First-principles data

W5N6 (space group P63/mcm), (21-30) surface / r²SCAN+rVV10 / surface energy σ: 3.36 J/m²
RbSiF₅ (space group Cm), (010) surface plane / r²SCAN+rVV10 / surface energy σ: 0.23 J/m²
ScTi₂B₆ (space group R-3m), (10-11) surface plane / r2SCAN meta-GGA / surface energy σ: 3.45 J/m²
CuCrO₄ (space group Cmcm), (010) surface plane / r²SCAN+U / surface energy σ: 0.28 J/m²
tetragonal Na₃SbS₄ (space group P-42₁c), (110) surface plane / r2SCAN meta-GGA / surface energy σ: 0.27 J/m²
CsRbCd₂Cl₆ (space group Pmn2₁), (111) surface plane / r²SCAN+rVV10 / surface energy σ: 0.37 J/m²
Sr₅Cu₆O₈ (space group Im-3m), (100) surface plane / r2SCAN meta-GGA / surface energy σ: 0.66 J/m²
ordered Hf₀.₂₅Ti₀.₇₅N (space group I4/mmm), (001) surface plane / r2SCAN meta-GGA / surface energy σ: 1.53 J/m²